{"formula": "face-centered cubic Ag (111)/orthorhombic antiperovskite Ba3GeO (010)", "xc": "r2SCAN+rVV10", "shortest distance across [Å]": 3.16, "interface dipole [eV]": 2.29}